Simulation summary

amorphous SiO2 with 4.1×10¹⁴ OH/cm², reaction O-H* + Hf(MeCp)2Me(OMe) → O-Hf(MeCp)2(OMe)* + CH4 (Hf(MeCp)2Me(OMe) = methoxo(methyl)bis(methylcyclopentadienyl)hafnium) at a full inhibitor layer of bis(dimethylamino)dimethylsilane (bound by SiMe2(NMe2)2 + H* → SiC4H12N* + C2H7N; 2.1 per nm²), less one molecule per cell,, A = 1.45 nm² per cell; r2SCAN+rVV10 (remark: not checked against measurements; one patch of a glass that a learned potential made; the reference layer relaxed to a lower form; the slab has a lower form); transition-state energy referenced to the reactants at infinite separation: 0.17 eV; reaction barrier from the adsorbed state: 1.11 eV; ΔE_TS = E_TS(with inhibitor) − E_TS(without inhibitor), best site on each surface: 0.91 eV; E(adsorbed products) − E(separated reactants): -2.22 eV; energy of the separated products relative to the separated reactants: -2.10 eV